Simulation summary

Crystal	Space group	Case	Method	DOS near EF (about ±0.4 eV) [states/eV per atom]
trigonal TaW₃S₂Se₆	P3m1, no. 156	As at the S position (site 2 of 2), 1 in 6	rMS-RPBEl	0.306
La2AgGa10	C2/m	-	PBEsol+D3(BJ)	0.308